With r2SCAN+U+rVV10, we obtain for CsFeInCl6 (C2, monoclinic) an electron effective mass m* of 10.00 m0.